Computed values

1. gaseous RhBr3, name: rhodium tribromide: ωB97M-V//ωB97X-D3(BJ) (remark: a ground state's spin is unsure) ground-state multiplicity 1
2. Cu on Hf's site in free-standing monolayer 1T-HfS2: HSE06 hybrid DFT (remark: a lower bound, as the guest's own compounds aren't counted; not checked against measurements) neutral defect formation energy (Hf-rich, Cu from fcc Cu) 6.89 eV, neutral defect formation energy (S-rich, Cu from fcc Cu) 1.58 eV
3. aqueous-phase [Cu(C<sub>4</sub>H<sub>5</sub>NO<sub>4</sub>)(H<sub>2</sub>O)<sub>3</sub>], octahedral, doublet, ligand bound by 1 amine N and 2 carboxyl O; ligand, in any protonation state: iminodiacetate: ωB97M-V/SMD//B3LYP-D4 with no outer waters HOMO energy level (E<sub>HOMO</sub>) -9.585 eV, LUMO energy (may be a diffuse state) -0.144 eV, solvation energy ΔE<sub>solv</sub> in implicit solvent -201.9 kJ mol⁻¹, dipole moment μ 8.25 D
4. 4H-SiC, Ga-for-C substitution (Ga<sub>C</sub>), 4H polytype, hexagonal (h) C site, charge +2, 3 unpaired electrons: r2SCAN meta-GGA minimum principal value of the onsite force-constant tensor Φ<sub>ii</sub> of the gallium atom 15.7 eV/Å², on-site force constant of Ga along the intermediate principal axis 16.1 eV/Å², Ga self-force constant along the stiffest principal axis 16.1 eV/Å²